Simulation summary

HSE run on (110) Ag3SbO4 surface (P4122), AgO termination above SbO2, from the bulk band edges finished: E_vac − E_VBM = 6.22 eV
r²SCAN run on (021) K2TeOF4 surface (Cmcm), K termination above KOF2, from the bulk band edges finished: E_vac − E_VBM = 6.32 eV
HSE run on Zn4SeS3 (P-43m), (110) surface, ending in Zn2SeS over Zn2S2, from the bulk band edges finished: E_vac − E_VBM = 6.67 eV
HSE run on anti-Ruddlesden-Popper Sr4P2O (I4/mmm), (101) surface, ending in Sr over P, from the bulk band edges finished: E_vac − E_VBM = 2.79 eV
r²SCAN run on LiWSbO6 (Pbcn), (130) surface, ending in half a plane of O over half a plane of O and O, from the bulk band edges finished: E_vac − E_VBM = 8.70 eV
r²SCAN+U run on (110) CsCrP2O7 surface (P21/c), O termination above CsO and Cs, from the bulk band edges finished: E_vac − E_VBM = 6.00 eV
HSE run on (100) hafnium(IV) nitride surface (C2/m), a half layer of Hf termination above N, from the bulk band edges finished: E_vac − E_VBM = 2.65 eV
r²SCAN+rVV10 run on (100) C15H12CoN6O3 surface (P-1), N (out of CNH2) termination above N, C (out of C3NH), C, C, 2 C, H, C2NH (out of C3NH), C, C, NH, CH2 (out of CNH2) and H, from the bulk band edges finished: E_vac − E_VBM = 5.61 eV
HSE run on (010) Cs2RbFe(CN)6 surface (P21/c), N (out of CN2) termination above CN (out of CN2), C, Cs, N, C, RbFe, C, N, Cs, C, CN2, CN2 and C, from the bulk band edges finished: E_vac − E_VBM = 7.86 eV
HSE run on Ti2Ni2GaSb (I-42d), (101) surface, ending in half a plane of Ni over TiSb, Ni and TiGa, from the bulk band edges finished: E_vac − E_VBM = 4.56 eV
r²SCAN run on monoclinic HfO2 (P21/c), (10-1) surface, ending in O over Hf, from the bulk band edges finished: E_vac − E_VBM = 6.85 eV
r²SCAN run on (001) Cs2Li3GaO4 surface (Ibam), a half layer of Cs termination above 2 O, from the bulk band edges finished: E_vac − E_VBM = 2.33 eV
HSE run on orthorhombic Ba2SiO4 (Pnma), (101) surface, ending in 2 O over Ba, from the bulk band edges finished: E_vac − E_VBM = 5.86 eV
HSE run on (010) C16H17ClO2Sn surface (Cc), H termination above H (out of HC), C2Cl (out of HC4Cl), H (out of H2C), C (out of HC2), HC, HC, HC (out of HC2), HC (out of H2C), O, H, HC2 (out of HC4Cl), H3C, C (out of HC), H and Sn, from the bulk band edges finished: E_vac − E_VBM = 6.88 eV
r²SCAN run on (101) ZnMo2O7 surface (P21), O termination above O and Mo, from the bulk band edges finished: E_vac − E_VBM = 8.99 eV
r²SCAN+rVV10 run on (100) MgCd2Se3 surface (Imm2), MgCd2Se3 termination above MgCd2Se3, from the bulk band edges finished: E_vac − E_VBM = 6.20 eV